Computed values

- Ba2AuSi (space group Cmcm): r2SCAN meta-GGA unscreened free-electron (Drude) plasma energy 3.01 eV, lowest principal unscreened plasma frequency 0.80 eV, first (lowest) plasmon energy 8.60 eV, solar energy absorption of an opaque layer 54 %, visible transmittance T_vis at a film thickness of 10 nm 48 %, bandwidth of hyperbolic dispersion 0.29 eV
- Ba2F10Ni3 (space group C2/m): r2SCAN+U average Bader charge of Ba 1.75 e, average Bader charge of Ni 1.48 e, average Bader charge of F -0.79 e
- AlLa5Pd2 (space group I4/mcm): r2SCAN meta-GGA average Bader volume per La atom 27.3 Å3, average Bader volume per Pd atom 29.3 Å3, average Bader volume per Al atom 37.2 Å3
- CsSrCdBr5 (space group C2/c): r2SCAN+rVV10 mean atomic volume 40 Å³ per atom
- Sc2Zn15Ga2 (space group R-3m): r2SCAN meta-GGA closest Zn–Zn contact distance 2.47 Å, closest Ga–Ga contact distance 2.53 Å, Sc–Ga nearest-neighbor distance 2.96 Å
- CeK3Se6Sn2 (space group C2/m): r2SCAN+rVV10 Ce–Se nearest-neighbor distance 2.87 Å, Sn–Se nearest-neighbor distance 2.92 Å, K–Se nearest-neighbor distance 3.28 Å
- BaCaPtO3 (space group C2/m): r2SCAN meta-GGA G 52.3 GPa, E-modulus 135 GPa, transverse contraction ratio 0.30, calculated density 7.54 g/cc, bulk modulus 104 GPa, AU 1.5
- F7IRb2 (space group C2/c): r2SCAN with spin–orbit coupling r2SCAN+SOC band gap 3.87 eV
- Ir4Mg3Sn (space group Pmmm): r2SCAN meta-GGA zz component of the Sn electric-field-gradient tensor in its principal axis system 5.95 ×10²¹ V/m², ηQ(Sn) 0.42
- Sc2FeAu (space group P4/mmm): r2SCAN meta-GGA local magnetic moment on Sc -0.32 μB, local magnetic moment on Fe 2.28 μB
- Al2GaN3 (space group Cc): r2SCAN meta-GGA electron mass in a direction 32° away from the perpendicular to the b–c plane 0.29 m_e, effective electron mass in the b direction 0.29 m_e, me* at 32° from c 0.30 m_e
- BaFeNa2O8V2 (space group C2/m): r2SCAN+U electron density-of-states effective mass 2.6 m_e, CB effective density of states at 300 K 1e+20 per cm³, energy of the next same-spin conduction band above the lowest conduction band 0.17 eV, energy offset to the CBM of the other spin channel 0.20 eV, mh* 3.5 m_e, effective hole mass for density of states calculations 2.2 m_e